First-principles data

rutile GeO₂ (space group No. 136), copper substituting for germanium, N↑ − N↓ equivalent to 4 μB at q = +1 and 3 μB at q = 0 / HSE06 (remark: from an extrapolated curve; such barriers missed their lab check, and real ones can be far lower) / E_b,n (classical, CC diagram, q = +1 before capture) 1.60 eV / electron capture barrier from Marcus theory (initial charge state +1) 1.72 eV / classical hole-capture energy barrier from the crossing of the configuration-coordinate curves, initial charge 0 0.23 eV / hole capture barrier from Marcus theory (initial charge state 0) 0.23 eV
a regular Si-Si bond with added 2 F near the interface of SiO2 on Si0.5Ge0.5(001) strained to Si, 1.6 Å into the Si0.5Ge0.5 from interface 1 / HSE06 (remark: one site in one model) / M_tot (spin) for charge state +2 0.00 μ_B
trigonally bonded (sp²) a-BN, reaction B-N + HBr → B-Br + H-N of one molecule with one B-N bond, mean value for 2 representative bonds / PBE0-D3(BJ) on r²SCAN+rVV10 geometries (remark: barely checked against measurements; the glass is a bond-switching model; probably about 0.2 eV too low, to judge by coupled cluster on molecules; many such bonds gave no path; the molecule may have easier ways to react) / transition state energy E_TS (referenced to the free gas and pristine glass) 2.51 eV / activation energy relative to the molecule's lowest-energy state next to the bond 2.35 eV
Mo_Sc substitutional defect at the Σ11 (113)/[11̄0] symmetric tilt GB in L1₂ Al₃Sc, areal solute density 0.9 atoms/nm² / r²SCAN + Landauer transport (remark: this method missed its lab check on pure metals' clean boundaries; may not be converged) / impurity-induced excess boundary resistance (resistance × area) 0.030 fΩ m² / RA product 1.77 fΩ m² / 1 − T̄ (T̄ = mean electron transmission probability) 50.3 % / specific Landauer conductance (per unit area) 0.2844 ×10¹⁵ S/m²